Calculated properties

Formula & Space group & Case & Method & Remark & Result \\
\hline
metal-ferroelectric-metal stack of (001)-oriented P4mm PbTiO$_{3}$ and Pt(001) electrodes at zero bias & - & 17 cation planes thick, ending in TiO2, fcc Pt strained to fit the film, abrupt single-domain model & r²SCAN+rVV10 & this method missed its lab check; includes any change in the interface's bonding & Δφ$_{Bn}$ on switching P from pointing toward the electrode to pointing away from it 0.49 eV; Δφ$_{Bn}$ on switching P from pointing toward the electrode to pointing away from it, scaled to the thick-film limit 0.53 eV; effective interfacial screening length 0.025 Å \\
Al-terminated Al$_{3}$Ta(110) with one Ta atom 1.3 Å below the surface replaced by Zn & - & Zn shifts off the site during geometry optimization & rev-vdW-DF2 & - & z(Zn) − z(top atoms of clean surface) -0.06 Å; displacement Δr of Zn from its nominal lattice site 1.20 Å; distance from the zinc atom to its nearest aluminum neighbor 2.65 Å; AIM atomic charge q_Zn -0.53 e; maximum relaxation distance of any host atom 0.19 Å \\
amorphous InGaZnO$_{4}$ quenched at 270 K/ps & - & Zn atom (bonded to 4 O; to 5 O without the defect; 2.36 Å from the defect) at an O vacancy (charge +2; the missing O was bonded to 2 In and 2 Zn; nearest metals In at 2.4 Å, Zn at 2.4 Å, In at 2.4 Å, Zn at 2.5 Å and Zn at 3.2 Å) & LAK on r²SCAN geometries & such values missed their lab check; a learned potential made the glass & zinc-67 quadrupolar coupling C_Q 20.6 MHz \\
4H-SiC & P63mc & Bi on C's site, on the 2b site with 4 Si neighbours at a mean 1.88 Å & G₀W₀@r²SCAN + r²SCAN relaxation energies & spin-orbit coupling matters here, and is left out; the host's gap may be too narrow; not converged with the cell's size; not checked against measurements & (2+/+) charge transition level above the VBM 0.12 eV \\